[HSE06 + SOC] ZnxMg1−xSe (x = 0.4375)/CdS1−xSex (x = 0.1875) heterojunction, pseudomorphic on InP(110): electron barrier from the first layer into the second = -0.830 eV, hole barrier from the first layer into the second = -0.043 eV, theoretical first layer's gap = 2.787 eV, theoretical second layer's gap = 1.914 eV
[HSE06 + SOC] Si0.96875Ge0.03125/Si0.25Ge0.75 on Si0.25Ge0.75(001): electron barrier from the first layer into the second = 0.672 eV, hole barrier from the first layer into the second = -0.376 eV, theoretical first layer's gap = 0.629 eV, theoretical second layer's gap = 0.925 eV
[HSE06 + SOC] InxGa1−xSb (x = 0.625)/InSb heterojunction, pseudomorphic on InSb(001) (remark: a layer has next to no gap): electron barrier from the first layer into the second = 0.107 eV, hole barrier from the first layer into the second = 0.105 eV, theoretical first layer's gap = -0.135 eV, theoretical second layer's gap = 0.077 eV
[HSE06 + SOC] AlAs/Al0.375Ga0.625As on AlAs(001): electron barrier from the first layer into the second = 0.172 eV, hole barrier from the first layer into the second = -0.378 eV, theoretical first layer's gap = 1.992 eV, theoretical second layer's gap = 1.786 eV
[a dielectric-dependent hybrid + SOC] YGaxSc1−xO3 (x = 0.75)/LaAlxGa1−xO3 (x = 0.75) heterojunction, pseudomorphic on YGa0.75Sc0.25O3(001) (remark: this method failed a lab check: barrier for electrons): electron barrier from the first layer into the second = -0.656 eV
[HSE06 + SOC] MgS/MgS1−xSex (x = 0.3125) heterojunction, pseudomorphic on GaAs(110): electron barrier from the first layer into the second = -0.047 eV, hole barrier from the first layer into the second = -0.493 eV, theoretical first layer's gap = 4.532 eV, theoretical second layer's gap = 3.992 eV
[a dielectric-dependent hybrid + SOC] SrZrO3/KNbO3 on SrSn0.75Ti0.25O3(001) (remark: this method failed a lab check: barrier for electrons): electron barrier from the first layer into the second = -2.472 eV
[HSE06 + SOC] Cd0.4375Mg0.5625S0.4375Te0.5625/Hg0.25Zn0.75Se0.1875Te0.8125 heterojunction, pseudomorphic on ZnTe(001): electron barrier from the first layer into the second = -0.206 eV, hole barrier from the first layer into the second = -0.711 eV, theoretical first layer's gap = 2.088 eV, theoretical second layer's gap = 1.171 eV
[HSE06 + SOC] MgS1−xSex (x = 0.1875)/Ge heterojunction, pseudomorphic on Ge(110) (remark: this method failed a lab check: barrier for electrons): electron barrier from the first layer into the second = -0.444 eV
[HSE06 + SOC] ZnSe1−xTex (x = 0.4375)/Zn0.0625Cd0.9375S0.8125Se0.1875 heterojunction, pseudomorphic on InP(001): electron barrier from the first layer into the second = -0.845 eV, hole barrier from the first layer into the second = 0.926 eV, theoretical first layer's gap = 1.885 eV, theoretical second layer's gap = 1.966 eV
[HSE06 + SOC] GaAs1−xPx (x = 0.4375)/GaAs1−xPx (x = 0.0625) heterojunction, pseudomorphic on GaAs0.5625P0.4375(001): electron barrier from the first layer into the second = -0.220 eV, hole barrier from the first layer into the second = -0.242 eV, theoretical first layer's gap = 1.924 eV, theoretical second layer's gap = 1.461 eV
[HSE06 + SOC] CdxZn1−xO (x = 0.125)/ZnO heterojunction, pseudomorphic on Cd0.125Zn0.875O(0001): electron barrier from the first layer into the second = 0.261 eV, theoretical first layer's gap = 2.140 eV, theoretical second layer's gap = 2.479 eV
[a dielectric-dependent hybrid + SOC] CaHfO3/LaxBi1−xScO3 (x = 0.5) heterojunction, pseudomorphic on CaZr0.75Hf0.25O3(001) (remark: this method failed a lab check: barrier for electrons): electron barrier from the first layer into the second = -1.564 eV
[a dielectric-dependent hybrid + SOC] SrZrO3/BaTiO3 on BaTiO3(001) (remark: this method failed a lab check: barrier for electrons): electron barrier from the first layer into the second = -1.876 eV
[HSE06 + SOC] InxGa1−xP (x = 0.8125)/InxGa1−xAs (x = 0.25) heterojunction, pseudomorphic on InP(001): electron barrier from the first layer into the second = -0.302 eV, hole barrier from the first layer into the second = -0.458 eV, theoretical first layer's gap = 1.368 eV, theoretical second layer's gap = 0.609 eV
[HSE06 + SOC] AlN/In0.1875Al0.5Ga0.3125N on GaN(0001): electron barrier from the first layer into the second = -1.328 eV, theoretical first layer's gap = 5.080 eV, theoretical second layer's gap = 3.369 eV
[HSE06 + SOC] Al0.75Ga0.25As/AlP0.875Sb0.125 on GaAs0.25P0.75(110): electron barrier from the first layer into the second = -0.156 eV, hole barrier from the first layer into the second = 0.302 eV, theoretical first layer's gap = 1.469 eV, theoretical second layer's gap = 1.614 eV
[HSE06 + SOC] HgxCd1−xS (x = 0.25)/ZnxMg1−xSe (x = 0.0625) heterojunction, pseudomorphic on InP(001): electron barrier from the first layer into the second = 1.435 eV, hole barrier from the first layer into the second = 0.362 eV, theoretical first layer's gap = 1.602 eV, theoretical second layer's gap = 3.398 eV
[HSE06 + SOC] MgS/ZnSe0.9375Te0.0625 on GaAs(001): electron barrier from the first layer into the second = -0.549 eV, hole barrier from the first layer into the second = -1.805 eV, theoretical first layer's gap = 4.534 eV, theoretical second layer's gap = 2.180 eV
[HSE06 + SOC] Al0.125Ga0.875As0.625Sb0.375/InxAl1−xAs (x = 0.6875) heterojunction, pseudomorphic on InP(110): electron barrier from the first layer into the second = -0.122 eV, hole barrier from the first layer into the second = 0.392 eV, theoretical first layer's gap = 0.754 eV, theoretical second layer's gap = 1.024 eV
[HSE06 + SOC] In0.1875Al0.625Ga0.1875N/AlxGa1−xN (x = 0.5625) heterojunction, pseudomorphic on GaN(10−10): electron barrier from the first layer into the second = 0.436 eV, theoretical first layer's gap = 3.640 eV, theoretical second layer's gap = 4.117 eV
[HSE06 + SOC] InxAl1−xP (x = 0.375)/InxAl1−xP (x = 0.5) heterojunction, pseudomorphic on In0.375Al0.625P(001): electron barrier from the first layer into the second = 0.097 eV, hole barrier from the first layer into the second = -0.077 eV, theoretical first layer's gap = 2.189 eV, theoretical second layer's gap = 2.210 eV
[HSE06 + SOC] MgS0.3125Se0.125Te0.5625/In0.4375Ga0.5625P0.3125Sb0.6875 on GaSb(110) (remark: this method failed a lab check: barrier for electrons): electron barrier from the first layer into the second = -0.887 eV
[HSE06 + SOC] In0.0625Al0.125Ga0.8125As/GaAs heterojunction, pseudomorphic on GaAs(110): electron barrier from the first layer into the second = -0.036 eV, hole barrier from the first layer into the second = -0.030 eV, theoretical first layer's gap = 1.370 eV, theoretical second layer's gap = 1.304 eV
[HSE06 + SOC] InAs1−xPx (x = 0.75)/InAs1−xPx (x = 0.3125) heterojunction, pseudomorphic on InP(001): electron barrier from the first layer into the second = -0.203 eV, hole barrier from the first layer into the second = -0.260 eV, theoretical first layer's gap = 1.094 eV, theoretical second layer's gap = 0.631 eV
[HSE06 + SOC] AlAs/AlAs0.875P0.125 on GaAs(110): electron barrier from the first layer into the second = -0.039 eV, hole barrier from the first layer into the second = 0.057 eV, theoretical first layer's gap = 1.969 eV, theoretical second layer's gap = 1.987 eV
[HSE06 + SOC] CdxMg1−xSe (x = 0.375)/ZnxMg1−xSe (x = 0.3125) heterojunction, pseudomorphic on InP(001): electron barrier from the first layer into the second = 0.346 eV, hole barrier from the first layer into the second = 0.087 eV, theoretical first layer's gap = 2.562 eV, theoretical second layer's gap = 2.995 eV
[HSE06 + SOC] ZnS0.1875Se0.8125/MgS on GaAs(110): electron barrier from the first layer into the second = 0.634 eV, hole barrier from the first layer into the second = 1.539 eV, theoretical first layer's gap = 2.358 eV, theoretical second layer's gap = 4.532 eV
[HSE06 + SOC] CdTe/Hg0.375Cd0.625Te on CdTe(001): electron barrier from the first layer into the second = -0.467 eV, hole barrier from the first layer into the second = -0.197 eV, theoretical first layer's gap = 1.266 eV, theoretical second layer's gap = 0.603 eV
[HSE06 + SOC] InxGa1−xSb (x = 0.875)/InAs1−xSbx (x = 0.4375) heterojunction, pseudomorphic on In0.5Al0.5Sb(001) (remark: a layer has next to no gap): electron barrier from the first layer into the second = -0.445 eV, hole barrier from the first layer into the second = 0.307 eV, theoretical first layer's gap = 0.082 eV, theoretical second layer's gap = -0.056 eV
[a dielectric-dependent hybrid + SOC] KTaO3/KTa0.75Nb0.25O3 on KTa0.75Nb0.25O3(001) (remark: this method failed a lab check: barrier for electrons): electron barrier from the first layer into the second = -0.269 eV
[HSE06 + SOC] AlAs1−xPx (x = 0.125)/GaAs heterojunction, pseudomorphic on GaAs(110): electron barrier from the first layer into the second = -0.051 eV, hole barrier from the first layer into the second = -0.631 eV, theoretical first layer's gap = 1.987 eV, theoretical second layer's gap = 1.304 eV